Q: What does r2SCAN give for CaMg4Ga (Pmma)?
A: The average net Bader charge per Ca atom is 1.29 e, the average net Bader charge per Mg atom is 0.66 e and the average net Bader charge per Ga atom is -3.80 e.

Q: What does r2SCAN give for Cu$_2$SrZn$_2$ (C2/c)?
A: The EFG V$_{zz}$ (Sr) is 3.74 ×10²¹ V/m², the Sr quadrupolar asymmetry parameter η$_Q$ is 0.98, the Sr quadrupolar coupling constant C$_Q$ (absolute value) is 27.6 MHz, the frequency of the uppermost Sr NQR line is 4.22 MHz, the EFG V$_{zz}$ (Cu) is 4.60 ×10²¹ V/m² and the Cu quadrupolar asymmetry parameter η$_Q$ is 0.20.

Task: estimate the r2SCAN+rVV10 result for I$_2$Na$_2$Rb$_2$S (I4/mmm).
Answer: number of electrons in occupied 4p states per Rb atom 6.0, barycentre of the filled part of the Rb 4p band referenced to the valence band edge E$_v$ -10.72 eV, number of electrons in occupied 3p states per S atom 5.4, barycentre of the filled part of the S 3p band referenced to the valence band edge E$_v$ -0.31 eV, number of electrons in occupied 5p states per I atom 5.7 and barycentre of the filled part of the I 5p band referenced to the valence band edge E$_v$ -2.02 eV

Task: estimate the r2SCAN+rVV10 result for PtSbY$_2$ (Amm2).
Answer: mean atomic volume 25 Å3/atom

Task: estimate the r2SCAN+U result for NpO$_4$Sc (Cmmm).
Answer: energy above the hull (EAH) 48 meV/atom and theoretical density 7.19 g/cm³

Task: estimate the r2SCAN+U result for FeO$_6$PdSb (P$\bar{3}$1c).
Answer: abs(m$_{spin}$) on Fe (SOC) 4.05 μB

Task: estimate the r2SCAN + SOC result for CaN$_6$Ti$_4$ (Cmcm).
Answer: valence-band spin-splitting energy 0.00 meV, valence-band spin-splitting coefficient α 0.00 eV Å, spin-splitting energy ΔE (CB) 0.00 meV and conduction band spin splitting parameter α$_c$ 0.00 eV Å

Q: What does r2SCAN+rVV10 give for C$_8$H$_4$F$_4$N$_2$O$_4$ (C2/c)?
A: The EFG V$_{zz}$ (N) is -2.99 ×10²¹ V/m², the N quadrupolar asymmetry parameter η$_Q$ is 0.21, the N quadrupolar coupling constant C$_Q$ (absolute value) is 1.48 MHz and the frequency of the uppermost N NQR line is 1.19 MHz.